DFT results

Task: estimate the LAK result for a neutral silicon-site vacancy (site 1 of 6) in ordered Ge0.4Si0.6 (space group #8) (30-site supercell).
Answer: calculated largest energy gap near the Fermi level 0.505 eV and calculated energy gap between occupied and unoccupied states 0.000 eV

Task: estimate the r2SCAN result for an iodine dopant on a sulfur site in Al2S3 (space group #167) (1 out of 18).
Answer: calculated largest energy gap near the Fermi level 2.233 eV and calculated energy gap between occupied and unoccupied states 0.000 eV
In the lab, undoped Al2S3 (α, P61) shows a band gap of 4.1 eV (300 K).

Q: What does PBE give for an antimony dopant on a lead site in altaite (PbTe) (1 out of 16)?
A: The calculated largest energy gap near the Fermi level is 0.618 eV and the calculated energy gap between occupied and unoccupied states is 0.000 eV.
Experiment gives undoped PbTe (rock salt, Fm-3m) a band gap of 0.31 eV (300 K).

Task: estimate the r2SCAN+D3(BJ)-ATM result for Zn2Cd5SSe6 (space group #160).
Answer: calculated largest energy gap near the Fermi level 1.114 eV and calculated energy gap between occupied and unoccupied states 1.114 eV

Q: What does HSE06@PBE give for AlInMgO4 (space group #74)?
A: The calculated largest energy gap near the Fermi level is 4.284 eV and the calculated energy gap between occupied and unoccupied states is 4.284 eV.

Task: estimate the PBE result for a neutral scandium antisite on the indium site in ordered Sc0.75In0.25N (space group #139) (32-site supercell).
Answer: calculated largest energy gap near the Fermi level 0.495 eV and calculated energy gap between occupied and unoccupied states 0.495 eV

Q: What does rev-vdW-DF2 give for a tantalum dopant on a molybdenum site in rhombohedral MoS2 (1 out of 12)?
A: The calculated largest energy gap near the Fermi level is 0.745 eV and the calculated energy gap between occupied and unoccupied states is 0.000 eV.

Task: estimate the HSE06@PBE result for Cd5MgSe5Te (space group #8).
Answer: calculated largest energy gap near the Fermi level 1.473 eV and calculated energy gap between occupied and unoccupied states 1.473 eV

Task: estimate the PBEsol+U result for a gallium dopant on a carbon site in FeMnC2O6 (space group #148) (1 out of 8) (remark: not the ground state).
Answer: calculated largest energy gap near the Fermi level 1.558 eV and calculated energy gap between occupied and unoccupied states 0.000 eV

Q: What does MS2 give for HfTi3O8 (space group Cm)?
A: The calculated largest energy gap near the Fermi level is 2.657 eV and the calculated energy gap between occupied and unoccupied states is 2.657 eV.

Task: estimate the r2SCANh result for an aluminum dopant on a tin site (site 1 of 2) in ordered Mg0.5Cd0.5SnO3 (space group #146) (25% Al doping).
Answer: calculated largest energy gap near the Fermi level 2.928 eV, calculated energy gap between occupied and unoccupied states 0.000 eV, cell spin magnetic moment 1 Bohr magnetons and largest on-site spin moment 0.129 Bohr magnetons

Q: What does PBE+D3 give for Br substituting for Se (site 1 of 3) in In2Ga2Se3Te (space group P1) (under +1% of biaxial strain in the (100) plane (on the ordered crystal's own axes), 1 in 12)?
A: The calculated largest energy gap near the Fermi level is 0.267 eV and the calculated energy gap between occupied and unoccupied states is 0.000 eV.